Simulation summary

r2SCAN+rVV10 gives TiSeS [Pmn2<sub>1</sub>, no. 31] a formation energy from the elements of -1.41 eV per atom.

DFT-HSE06 gives K<sub>2</sub>GaAlTeSe<sub>3</sub> [Cmmm, no. 65] a V/N of 28.4 Å^3/atom.

r2SCAN+rVV10 predicts that TlAsO2 [Pbcm] has a magnetic moment per atom of 0.00 Bohr magnetons per atom.

Measurements on CaF2 (fluorite, Fm-3m) find a surface energy of 0.45 J/m² (controlled cleavage). DFT-r2SCAN gives a (210) slab of CaF<sub>2</sub> [P4<sub>2</sub>/mnm, no. 136] a specific surface energy of 0.64 J/m2.

DFT-r2SCAN predicts that tetragonal Nb<sub>5</sub>Ge<sub>3</sub> has a V/N of 16.8 Å^3/atom.

DFT-r2SCAN gives ThZr2CTe [Cmcm] a magnetic moment per atom of 0.00 Bohr magnetons per atom.

DFT-r2SCAN gives ScNiB<sub>4</sub> [Cmmm, no. 65] a bulk elastic modulus of 220 GPa.

r2SCAN+rVV10 gives NaZn<sub>4</sub>Ga [P-6m2, no. 187] a magnetic moment per atom of 0.00 Bohr magnetons per atom.

DFT-HSE06 predicts that wadeite-type K<sub>2</sub>HfSi<sub>3</sub>O<sub>9</sub> has a calculated min. direct gap of 6.85 eV.

DFT-r2SCAN gives orthorhombic MgB<sub>12</sub>C<sub>2</sub> an electronic contribution to the dielectric constant from r2SCAN of 7.40.

DFT-r2SCAN predicts that RaSi<sub>5</sub>PN<sub>9</sub> [Cc, no. 9] has a magnetic moment per atom of 0.00 Bohr magnetons per atom.

DFT-r2SCAN predicts that grossular garnet Ca<sub>3</sub>Al<sub>2</sub>Si<sub>3</sub>O<sub>12</sub> has a calculated energy gap of 5.88 eV.

DFT-r2SCAN predicts that B2 ScAl [Pm-3m, no. 221] has a root mean square Fermi velocity of 5.25 10⁵ m/s, a plasma frequency along the a axis of 3.67 eV, a Drude plasma frequency for E ∥ b of 3.67 eV and an ω<sub>p</sub> (E ∥ c) of 3.67 eV.

DFT-r2SCAN gives a (411) slab of TiPd<sub>8</sub> [I4/mmm, no. 139] a specific surface energy of 1.76 J/m2.

DFT-PBEsol predicts that a (101) slab of Ta<sub>5</sub>C<sub>3</sub>N<sub>3</sub> [C2/m, no. 12] has a workfunction of 3.72 eV.

DFT-r2SCAN predicts that selenium dissolved at low concentration in Cu<sub>24</sub>Ge<sub>7</sub>Se [Imm2, no. 44] has an enthalpy of solution of the dopant of 0.60 eV, a dopant solution enthalpy ΔH<sub>sol</sub> at the solid solubility limit of 1.22 eV, a volume change per dopant atom of 4.7 Å3 and a vacancy–solute binding energy E<sub>b</sub> of 0.30 eV.

r2SCAN+rVV10 predicts that a (10-10) slab of Tl<sub>3</sub>PO<sub>4</sub> [P6<sub>3</sub>, no. 173] has an ionization potential of 5.30 eV.

DFT-HSE06 predicts that Cd8SnSi3O16 [C222] has a V/N of 13.2 Å^3/atom.

DFT-r2SCAN gives YInO3 [P63cm] an elastic shear modulus of 64 GPa and an elastic modulus of 170 GPa.

DFT-r2SCAN predicts that Ga2GeS [P-4m2] has a V/N of 22.2 Å^3/atom.

r2SCAN+rVV10 gives KIr4Sb12 [Im-3] a magnetic moment per atom of 0.00 Bohr magnetons per atom.

r2SCANh predicts that TaPtAl [F-43m, no. 216] has a calculated energy gap of 1.26 eV.

DFT-r2SCAN predicts that Ni<sub>3</sub>Pt<sub>13</sub>Cu<sub>2</sub> [P-31m, no. 162] has a formation energy from the elements of -0.11 eV per atom.

r2SCAN+rVV10 gives HgZn3TeSe3 [R3m] a V/N of 25.3 Å^3/atom.